[PBEsol] Ag2In (P-6m2), neutral Ag vacancy (site 3 of 4), 48-atom cell (remark: doubtful): density of states within about 0.4 eV of the Fermi level = 0.252 states/eV per atom
[r²SCAN+rVV10] Pt₂S₂SeTe (Cm): lattice constant a = 12.41 Å, lattice constant b = 3.709 Å, lattice constant c = 12.52 Å
[rev-vdW-DF2] NbWTe₄ (Cm), nanosheet, 2 monolayers: density of states within about 0.2 eV of the Fermi level = 0.592 states/eV per atom
[r²SCAN-L] UWB₄ (Cmmm), substitutional strontium impurity at the uranium site, substituted fraction x = 1/4: density of states within about 0.4 eV of the Fermi level = 0.476 states/eV per atom, spin polarisation near the Fermi level = 32.97 %, largest spin moment on one atom = 1.750 μB
[HISS] V₂ZnN (P6₃/mmc), (10-10)-oriented surface, 12.4 Å thick: theoretical band gap = 0.0 eV
[HSE06] NbIrCu₄ (F-43m), substitutional ruthenium impurity at the copper site, substituted fraction x = 1/16: density of states within about 0.4 eV of the Fermi level = 0.289 states/eV per atom
[LDA] Ra₂TeF₂ (I4/mmm), (101)-oriented surface, 8.5 Å thick (remark: doubtful: it includes the strain energy of another functional's geometry): surface energy = 0.5 J/m²
[r2SCAN] RbK₃Na₂As₂ (P3m1), neutral antisite sodium on the potassium sublattice (next to 4 As, 3 K, 3 Na and 1 Rb), 32-site supercell: theoretical widest gap near the Fermi level = 0.539 eV, theoretical gap between filled and empty levels = 0.539 eV
[r²SCAN+D3(BJ)+SOC] Ba₂CdB₂O₆ (C2/m), (100)-oriented surface, 8.5 Å thick: theoretical smallest direct gap = 3.181 eV
[BEEF-vdW] Ba₄Mg₃Zn (P4/mmm): density of states within about 0.4 eV of the Fermi level = 0.975 states/eV per atom
[r2SCAN] Zr4C3Si (P63/mmc), neutral Si vacancy, 64-atom cell: mean outward shift of the defect site's first shell of neighbours = -0.001 Å, largest shift of a host atom = 0.222 Å
[BLYP] Ti₆BP₂ (P-62m), (10-10)-oriented surface, 11.3 Å thick: work function = 2.9 eV
[PBEsol] Cs3RhF6 (R-3), K substituting for Cs (site 1 of 2), 1 in 9: lattice constant a = 6.584 Å, lattice constant c = 15.99 Å, mean distance from the doped site to its 6 nearest neighbours = 2.568 Å, change in volume per atom = -3.820 %
[HSE06] MgZnTe₂ (Pm): lattice constant a = 7.297 Å, lattice constant b = 8.900 Å, lattice constant c = 7.715 Å, density = 4.572 g/cm³, mean distance to the nearest neighbour = 2.693 Å, β of the conventional cell = 90.00 °
[r2SCAN] MoCoNi₂ (Cmcm), (001)-oriented surface, 6.2 Å thick: density of states within about 0.2 eV of the Fermi level = 0.795 states/eV per atom
[HSE06] Pb₃SnSe₄ (C2/m), (010)-oriented surface, 8.6 Å thick: ionization potential = 4.8 eV
[r²SCAN+D4] Cs₄TlCl₅ (I4), neutral native thallium interstitial, 40-site supercell: net spin moment of the cell = 1 μB, largest spin moment on one atom = 0.186 μB
[PBEsol] GdBiO₄ (C2/c): largest spin moment on one atom = 6.858 μB
[LDA] palmierite-type Ba₃Nb₂O₈, substitutional antimony impurity at the niobium site, substituted fraction x = 1/4 (remark: doubtful: it includes the strain energy of another functional's geometry): substitution energy = 6.0 eV
[HSE06] HfTiZr₂O₂ (Pm): density of states within about 0.4 eV of the Fermi level = 0.246 states/eV per atom, shear modulus (Hill average) = 113.3 GPa, Young's modulus (Hill average) = 282.0 GPa, energy of mixing from HfZrO and TiZrO in the P3m1 structure = 8.762 meV/atom, Poisson's ratio (Hill average) = 0.244, longitudinal speed of sound in a polycrystal = 6.369 km/s
[HSE06] CsHg₂GaSe₄ (I222), (001)-oriented surface, 13.7 Å thick: electron affinity = 3.6 eV
[rev-vdW-DF2] In₃GaTeSe₃ (Pm), nanosheet, layer number N = 1 (remark: doubtful): ionization potential = 5.8 eV
[OFR2] Sc₃Te₄ (Pbam): density of states within about 0.4 eV of the Fermi level = 0.408 states/eV per atom
[r2SCAN] Co₅Ni₇B₄ (P1): volume = 9 Å³ per atom
[HSE06] MgHg₂Te₃ (P3m1), substitutional bismuth impurity at the tellurium site (site 3 of 6), substituted fraction x = 1/18 (remark: doubtful: it includes the strain energy of another functional's geometry): substitution energy = 1.8 eV
[PET-OMAD-S (machine-learned potential)] PtAgF6 (R-3), neutral Pt-on-Ag antisite, 32-atom cell, from the pure elements: defect formation energy = 1.3 eV
[mBEEF] Cs2SiH6 (Fm-3m), neutral Cs vacancy, 36-atom cell, from the pure elements (remark: doubtful: it includes the strain energy of another functional's geometry): defect formation energy = 3.8 eV
[HSE06] Sc4C3 (I-43d), F substituting for C, 1 in 12 (remark: doubtful: a missing or small moment may come from starting with too little spin, or none): theoretical widest gap near the Fermi level = 0.981 eV, net spin moment of the cell = 0.250 μB, largest spin moment on one atom = 0.020 μB
[rVV10] CoTeBr (Pmmn): shear modulus (Hill average) = 22.09 GPa, Young's modulus (Hill average) = 54.99 GPa, largest spin moment on one atom = 0.122 μB, Poisson's ratio (Hill average) = 0.244
[PBEsol] AlO (Immm): bulk modulus = 102 GPa
[PBEsol] Hf4Zr2AlAs2 (Amm2): bulk modulus = 133 GPa
[HSE06] SrN₆ (Fddd), neutral nitrogen-site vacancy (2-fold site), 56-site supercell: theoretical widest gap near the Fermi level = 3.642 eV, theoretical gap between filled and empty levels = 1.364 eV, net spin moment of the cell = 1 μB, largest spin moment on one atom = 0.181 μB